Simulation summary

When Au_Ta in C40 TaSi2 (11.1% Au doping) is calculated with hybrid DFT (HSE06), the near-Fermi-level density of states (DOS, window half-width ≈ 0.4 eV) is 0.239 states/eV per atom.
We ran MVS on V_N (q = 0) in Ba2IrAgN (P4/mmm) (30-atom supercell) and found that its near-Fermi-level density of states (DOS, window half-width ≈ 0.4 eV) is 0.451 states/eV per atom.
We ran vdW-DF on Al substituting for Ga in Hf2FeIr2CoGa2 (P-4m2) (25% Al) and found that its near-Fermi-level density of states (DOS, window half-width ≈ 0.4 eV) is 0.391 states/eV per atom, its spin polarisation of the electronic states near the Fermi level is 1.25 %, its total spin magnetic moment of the cell is 1.683 Bohr magnetons and its maximum atom-resolved spin moment is 0.948 Bohr magnetons.
We ran DFT (r2SCAN) on TiSi3TaC5 (P3m1) and found that its near-Fermi-level density of states (DOS, window half-width ≈ 0.4 eV) is 0.191 states/eV per atom.
When ZrTi3Au4 (P4mm) is calculated with BEEF-vdW, the near-Fermi-level density of states (DOS, window half-width ≈ 0.4 eV) is 0.624 states/eV per atom.
When Cr substituting for Mo (site 1 of 2) in ZrV3Mo2N6 (P3m1) (16.7% Cr) is calculated with DFT (PBEsol), the near-Fermi-level density of states (DOS, window half-width ≈ 0.4 eV) is 0.511 states/eV per atom.
We ran r2SCAN+rVV10 on a neutral Te-on-W antisite in Ti2WMoTe8 (P-6m2) (48-atom cell) and found that its near-Fermi-level density of states (DOS, window half-width ≈ 0.4 eV) is 0.415 states/eV per atom.
We ran r2SCAN+SOC on Ni6Cu5Al (Immm) and found that its near-Fermi-level density of states (DOS, window half-width ≈ 0.4 eV) is 1.010 states/eV per atom.
When MgCoZn12 (C2/m) is calculated with DFT (r2SCAN), the near-Fermi-level density of states (DOS, window half-width ≈ 0.4 eV) is 0.264 states/eV per atom.
When Sb_i (q = 0) in Au3Sb2 (P21/c) (30-atom supercell) is calculated with hybrid DFT (HSE06) (remark: doubtful: the cell, or its vacuum, may be too small for this result), the near-Fermi-level density of states (DOS, window half-width ≈ 0.4 eV) is 0.342 states/eV per atom.
We ran HSE12s on Sr2Ga2Ge (C2/m) and found that its near-Fermi-level density of states (DOS, window half-width ≈ 0.4 eV) is 0.311 states/eV per atom.
We ran DFT (LDA) on L12 Ni3Sn (Pm-3m) and found that its near-Fermi-level density of states (DOS, window half-width ≈ 0.4 eV) is 0.859 states/eV per atom.